DFT results

YRu3AlAs in P-6m2; HSEsol; calculated VBM–CBM gap: 0.00 eV
C<sub>4</sub>H<sub>3</sub>N<sub>3</sub> in Pc, under uniaxial strain of +4.5% in the [001] direction; r²SCAN+D3(BJ)-ATM; hole effective mass (harmonic mean over directions): 5.113 m_e; energy relative to the unstrained structure: 2.787 meV per atom; uniaxial tensile stress (negative in compression): 1.709 GPa
Pb<sub>2</sub>CdSnS<sub>4</sub> in Imm2; EV93; average DOS within approximately ±0.4 eV of the Fermi level: 0.036 states/eV per atom
NbV<sub>2</sub>O<sub>6</sub> in P4<sub>2</sub>/mnm; hybrid DFT (HSE06); net magnetic moment μ: 0.33 μB/atom
Nb<sub>5</sub>VRhNi in Pmm2; PET-OMat-S (machine-learned potential); minimum optical phonon frequency ω<sub>min</sub> at the Γ point (imaginary modes negative): 117.3 1/cm
Cd<sub>2</sub>ZnSSe<sub>2</sub> in Cmc2<sub>1</sub>; hybrid DFT (HSE06); calculated VBM–CBM gap: 2.00 eV
MgCd<sub>6</sub>S<sub>3</sub>Se<sub>4</sub> in R3m; DFT (PBEsol); volume per atom: 20.9 Å3/atom
Mg2YbWO6 in R3; HSE06+BSE; exciton binding energy (lowest direct state): 1.258 eV; E<sub>opt</sub> (first bright exciton): 3.937 eV; index of refraction at 589 nm (excitons included): 2.143
InSeBr in P21/m; r²SCAN+D3(BJ); electron band mass: 0.22 m_e
Ba<sub>2</sub>TlSbO<sub>6</sub> in P4/mmm, P4/mmm configuration, 33% heteroatomic pairs; hybrid DFT (HSE06) (remark: doubtful: it includes the strain energy of another functional's geometry); relative energy E<sub>rel</sub> (reference: Fm-3m ordering): 72.87 meV per atom
Co<sub>2</sub>Pt in P-3m1; PET-OMat-S (machine-learned potential); incompressibility: 210 GPa
TiZr3SiGe in P-6m2; MACE-MPA-0 (machine-learned potential); incompressibility: 133 GPa
AuGe<sub>4</sub> in Ccce; DFT (r2SCAN); E<sub>f</sub>: 0.28 eV atom⁻¹
Ni<sub>12</sub>AlSi<sub>3</sub> in P4/mmm, under uniaxial strain of +4.5% in the [001] direction; PET-OMat-S (machine-learned potential); energy relative to the unstrained structure: 13.15 meV per atom; uniaxial tensile stress (negative in compression): 8.887 GPa
TaW<sub>3</sub>Co<sub>8</sub> in P-4m2; DFT (PBEsol); minimum optical phonon frequency ω<sub>min</sub> at the Γ point (imaginary modes negative): -66.04 1/cm
BTe<sub>3</sub>O<sub>3</sub>F<sub>15</sub> in P6<sub>3</sub>/m, biaxially strained by -3% in the (0001) plane; HSE06+D3; calculated lowest direct bandgap: 6.539 eV; energy relative to the unstrained structure: 5.953 meV per atom; mean in-plane stress (negative in compression): -1.746 GPa